First-principles data

Compound, Symmetry, measured, Functional, Modulus of rigidity [GPa], Young's modulus [GPa], Negative ratio of transverse to axial strain, Density [g/cm3], Bulk modulus under hydrostatic loading [GPa], AU
InPd2Zr2, P4/mbm, -, r2SCAN, 52.5, 140, 0.33, 8.77, 139, 0.07
MnAuAl2, P4/mmm, -, r2SCAN, 60.9, 156, 0.28, 8.50, 119, 0.24
Ti2MoSi2, P4/mbm, -, r2SCAN, 116, 288, 0.24, 5.58, 179, 0.25
6R-PbI2, R-3m, "PbI2 (CdI2 type, P-3m1): shear modulus = 6.59 GPa (298 K, Hill average of single-crystal elastic constants, Brillouin scattering), Poisson's ratio = 0.313 (298 K, Hill average from single-crystal constants, Brillouin scattering); PbI2 (P-3m1): bulk modulus = 15.3 GPa; PbI2 (hexagonal, P-3m1): density = 6160 kg/m³ (298 K)", r2SCAN+rVV10, 6.5, 16.9, 0.30, 5.99, 14.0, 0.11
AuPSe4, P-1, -, r2SCAN+rVV10, 8.2, 20.9, 0.28, 5.27, 11.5, 8.0
InIr2Ti2, P4/mbm, -, r2SCAN, 64.1, 173, 0.35, 11.9, 186, 0.33
Zn2AuMn, I-4m2, -, r2SCAN, 30.6, 84.1, 0.37, 10.6, 112, 2.6
In3CuRh2Mg3, P-62m, -, r2SCAN, 37.9, 99.8, 0.32, 7.13, 89.0, 0.15